First-principles data

| Compound | Space group | Method | Volume per atom [Å^3/atom] |
|---|---|---|---|
| Nb₃HfSi₂Sn₂ | P6̄m2, hexagonal | PET-OMat-S (machine-learned potential) | 20.0 |